Simulation summary

beta-trisilicon tetranitride / WC / theoretical widest gap near the Fermi level: 4.043 eV / theoretical gap between filled and empty levels: 4.043 eV; vs lab value: Si3N4 (amorphous): band gap = 5.0 eV (stoichiometric)